{"compound": "ScGaN2", "space_group": "P2/m, #10", "system": "+2.4% biaxial (100) strain at constant perpendicular cell length", "method": "PBEsol", "lowest optical-branch frequency at the BZ center (negative for an imaginary mode) [1/cm]": -91.21}
{"compound": "CoMnO3", "space_group": "R-3, #148", "method": "SevenNet-l3i5 (machine-learned potential)", "lowest optical-branch frequency at the BZ center (negative for an imaginary mode) [1/cm]": 119.8}
{"compound": "ZnIr2Ga", "space_group": "Fm-3m, #225", "system": "fixed ZnCo2Ga cell", "method": "AM05", "lowest optical-branch frequency at the BZ center (negative for an imaginary mode) [1/cm]": 211.4}
{"compound": "Ni2Ge", "space_group": "P63/mmc, #194", "system": "+1% biaxial strain parallel to (0001)", "method": "LDA", "lowest optical-branch frequency at the BZ center (negative for an imaginary mode) [1/cm]": 89.89}
{"compound": "Ba3Ca2SnS6", "space_group": "C2, #5", "method": "PBEsol", "lowest optical-branch frequency at the BZ center (negative for an imaginary mode) [1/cm]": 63.51, "relative permittivity ε_r (electronic contribution, averaged over directions)": 6.013, "orientationally averaged refractive index in the long-wavelength limit": 2.452}
{"compound": "Nb2Ru", "space_group": "P-3m1, #164", "system": "at 8 gigapascals", "method": "HISS", "lowest optical-branch frequency at the BZ center (negative for an imaginary mode) [1/cm]": 202.5}
{"compound": "Zn2SSe", "space_group": "I-42d, #122", "system": "+1% biaxial strain parallel to (110)", "method": "PBEsol", "lowest optical-branch frequency at the BZ center (negative for an imaginary mode) [1/cm]": 76.63}
{"compound": "InAl4N3As2", "space_group": "I-4m2, #119", "method": "PBEsol", "lowest optical-branch frequency at the BZ center (negative for an imaginary mode) [1/cm]": 31.18}